DFT results

Q: What does RPBE give for a (301) slab of ZrPd₄Au₄ (space group #139) (remark: on (301), S next to Pd and Zr, H to Au, Pd and Zr)?
A: The energy of H2S's fragments side by side in RPBE is -1.18 eV.

Task: estimate the RPBE result for a (110) slab of CaNiGe₂ (space group #63) (remark: on (110), S next to Ca, H to Ca and Ge).
Answer: energy of H2S's fragments side by side in RPBE -1.04 eV